Calculated properties

clean (110) surface of tungsten, reaction Mo(NtBu)2(NMe2)2 → Mo(NtBu)(NMe2)2* + NtBu* (Mo(NtBu)2(NMe2)2 = bis(tert-butylimido)bis(dimethylamido)molybdenum) at a full inhibitor layer of aniline (bound by aniline → C6H6N* + ½ H2; 2.7 per nm²), less one molecule per cell,, 1.48 nm² cell, gas at 10 Pa
functional: transition-state theory on r2SCAN+rVV10
remark: not checked against measurements; from a constrained structure, not a true saddle; with estimated vibrations
log10 of the prefactor of the reaction from the adsorbed state in s⁻¹ (250 °C): 9.2
log10 of the rate constant of the reaction from the adsorbed state in s⁻¹ (250 °C): -12.7

bare Cu(111), reaction HfCp(OMe)3 → Hf(C5H5)(OMe)2* + OMe* (HfCp(OMe)3 = (cyclopentadienyl)trimethoxohafnium) at a full inhibitor layer of butanethiol (bound by BuSH → C4H9S* + ½ H2; 6.1 per nm²), 1.48 nm² cell, gas at 10 Pa
functional: transition-state theory on r2SCAN+rVV10
remark: not checked against measurements; a surface atom is drawn up, over an unknown barrier; from a constrained structure, not a true saddle; with estimated vibrations
log10 of the prefactor of the reaction from the adsorbed state in s⁻¹ (250 °C): 10.5
log10 of the rate constant of the reaction from the adsorbed state in s⁻¹ (250 °C): -28.9

(101)-oriented α-cristobalite SiO₂ with single ≡Si–OH groups at a surface concentration of 4.9 nm⁻², reaction O-[C3H9Si]* + MoCl5 → O-MoCl4* + [C3H9Si]Cl at a full inhibitor layer of (dimethylamino)trimethylsilane (bound by SiMe3(NMe2) + H* → SiC3H9* + C2H7N; 2.5 per nm²), less one molecule per cell,, 1.63 nm² cell, gas at 10 Pa
functional: transition-state theory on r2SCAN+rVV10
remark: not checked against measurements; an unconfirmed saddle; with estimated vibrations
log10 of the prefactor of the reaction from the adsorbed state in s⁻¹ (400 °C): 10.7
log10 of the rate constant of the reaction from the adsorbed state in s⁻¹ (400 °C): -8.5

a-HfO₂ (6.7 OH/nm²), reaction O-H* + HfCp(NMe2)3 → O-Hf(C5H5)(NMe2)2* + HNMe2 (HfCp(NMe2)3 = (cyclopentadienyl)tris(dimethylamido)hafnium) at a full inhibitor layer of 1-octanethiol (bound by OctSH + OH* → C8H17S* + H2O; 4.2 per nm²), less one molecule per cell,, 1.19 nm² cell, gas at 10 Pa
functional: transition-state theory on r2SCAN+rVV10
remark: not checked against measurements; a surface atom is drawn up, over an unknown barrier; from a constrained structure, not a true saddle; one patch of a glass that a learned potential made; the top may be a constrained point on the way into the layer; with estimated vibrations
log10 of the prefactor of the reaction from the adsorbed state in s⁻¹ (250 °C): 8.1
log10 of the rate constant of the reaction from the adsorbed state in s⁻¹ (250 °C): -13.3

clean (0001) surface of ruthenium, reaction [C2H5S]* + Hf(NMe2)4 → NMe2* + [C2H5S]Hf(NMe2)3 (Hf(NMe2)4 = tetrakis(dimethylamido)hafnium) at a full inhibitor layer of diethyl disulfide (bound by Et2S2 → 2 C2H5S*; 2.5 per nm²), 1.57 nm² cell, gas at 10 Pa
functional: transition-state theory on r2SCAN+rVV10
remark: not checked against measurements; from a constrained structure, not a true saddle; with estimated vibrations
log10 of the prefactor of the reaction from the adsorbed state in s⁻¹ (250 °C): 8.6
log10 of the rate constant of the reaction from the adsorbed state in s⁻¹ (250 °C): -7.0

bare TiN(100), reaction GaCl3 → GaCl2* + Cl* at a full inhibitor layer of aniline (bound by aniline → C6H6N* + ½ H2; 4.5 per nm²), 1.78 nm² cell, gas at 10 Pa
functional: transition-state theory on r2SCAN+rVV10
remark: not checked against measurements; from a constrained structure, not a true saddle; its electronic state is in doubt; other bonds change too; the top may be a constrained point on the way into the layer; with estimated vibrations
log10 of the prefactor of the reaction from the adsorbed state in s⁻¹ (250 °C): 13.5
log10 of the rate constant of the reaction from the adsorbed state in s⁻¹ (250 °C): 2.6

clean (110) surface of molybdenum, reaction [C5H4N]* + Mo(cht)(CO)3 → [C5H4N]Mo(cht)(CO)2* + CO (Mo(cht)(CO)3 = tricarbonyl(cycloheptatriene)molybdenum) at a full inhibitor layer of pyridine (bound by pyridine → C5H4N* + ½ H2; 4.6 per nm²), 1.54 nm² cell, gas at 10 Pa
functional: transition-state theory on r2SCAN+rVV10
remark: not checked against measurements; a higher saddle may lie on the way; from a constrained structure, not a true saddle; with estimated vibrations
log10 of the prefactor of the reaction from the adsorbed state in s⁻¹ (250 °C): 9.7

w-CoO(0001) with a bridging OH density of 5.7 × 10¹⁴ cm⁻² (Co native oxide model), reaction [C4H9O3P]H* + MoO2Cl2 → [C4H9O3P]MoOCl2(OH)* at a full inhibitor layer of butylphosphonic acid (bound by BuPO3H2 → PC4H10O3* + H*; 2.8 per nm²), 1.40 nm² cell, gas at 10 Pa
functional: transition-state theory on r2SCAN+rVV10
remark: not checked against measurements; with estimated vibrations
log10 of the prefactor of the reaction from the adsorbed state in s⁻¹ (400 °C): 13.2
log10 of the rate constant of the reaction from the adsorbed state in s⁻¹ (400 °C): 12.2